## Ba₄Cu₃AuAs₄ (No. 44)
r²SCAN results
average nearest-neighbor distance around Au (CN = 3): 2.619 Å